Calculated properties

crystal  space group  case  theory  computed E_gap [eV]  lab value
V₂NbCN₂  Pm  -  GGA-PBEsol  0.00  -
rutile (titanium(IV) oxide)  -  -  HSEsol  3.22  band gap = 3.0 eV (rutile)
C3Sn3N8  P-6  at 10 GPa  GGA-PBE  0.26  -
Cd2ZnS3  I-4m2  -  revPBE  1.38  -
delafossite CuAlO2  R-3m  -  GLLB-SC  3.20  -
silicon(IV) selenide (SiSe₂)  C2  (001)-plane biaxial strain: +2%, cell clamped out of plane  GGA-PBE  1.29  unstrained SiSe2 (phase not stated): band gap = 2.4 eV
Cs₂HfCl₃I₃  R3m  -  GW (G₀W₀@PBE)  4.98  -
Mg₂N₂O₇  C2/m  -  RPBE  0.36  -